| Formula | Symmetry | Case | Method | Result |
|---|---|---|---|---|
| AgIn5Te8 | P-42m | substitutional Sb impurity at the Te site (next to 1 Ag and 2 In), 1 in 16 | r2SCAN | length of lattice vector a 6.247 Å; unit cell dimension c 12.85 Å; average nearest-neighbor distance at the 3-coordinate dopant site 2.783 Å; atomic volume change ΔΩ/Ω0 -0.521 % |
| TaGe2 | P3212 | substitutional Bi impurity at the Ge site, 1 in 18 | r2SCAN | length of lattice vector a 5.022 Å; unit cell dimension c 6.792 Å; average nearest-neighbor distance at the 10-coordinate dopant site 2.904 Å; atomic volume change ΔΩ/Ω0 2.786 % |
| Pt3GaO8 | R-3m | - | r2SCAN+D3(BJ) | length of lattice vector a 6.153 Å; unit cell dimension c 12.84 Å |
| SrPt5Sb | P-1 | - | r2SCAN | length of lattice vector a 5.420 Å; b-axis length 5.420 Å; unit cell dimension c 10.81 Å |
| CaAg2GaS4 | I-42m | substitutional Te impurity at the S site, 1 in 16 | r2SCAN | length of lattice vector a 6.937 Å; unit cell dimension c 7.147 Å; average nearest-neighbor distance at the 3-coordinate dopant site 2.696 Å; atomic volume change ΔΩ/Ω0 2.860 % |
| YPtSi | Pnma | - | r2SCAN | length of lattice vector a 7.012 Å; b-axis length 4.279 Å; unit cell dimension c 7.444 Å |
| SnGe2 | I41/amd | - | r2SCAN | length of lattice vector a 4.224 Å; unit cell dimension c 18.03 Å |
| RuAl2 | I4/mmm | substitutional Pb impurity at the Ru site, 6.25% Pb | r2SCAN | length of lattice vector a 3.174 Å; unit cell dimension c 8.389 Å; average nearest-neighbor distance at the 14-coordinate dopant site 2.927 Å; atomic volume change ΔΩ/Ω0 2.690 % |